Computed values

compound	case	method	remark	in-plane IR intensity per cell (x + y) [km/mol]
α-cristobalite SiO2(101) with a single-silanol density of 4.9 nm⁻²	band of the bend of OH bonded to Si (mixed with the Si-O stretch of OH bonded to Si; the lower in wavenumber of 2 such; one mode per cell) at the reacting site after the step O-Hf(C5H5)(OH)2* + H2O → O-Hf(OH)3* + CpH (earlier: HfCp(NMe2)3 binds at O-H and loses NMe2 as HNMe2, then H2O replaces the grafted group's NMe2 with OH, releasing HNMe2 (twice)), cell area 1.6 nm²	PBEsol	not checked against measurements; the product may have lower forms; rough, from few k-points	28